Task: estimate the rev-vdW-DF2 result for a sheet of MoSeTe (P63mc) (1 layer) (remark: doubtful).
Answer: electron effective mass 0.64 m_e